DFT results

Formula; Space group; Case; Functional; E_vac − EF [eV]
(110) Sc3BC3 surface; P4/mmm; slab thickness = 9.3 Å; LDA; 4.05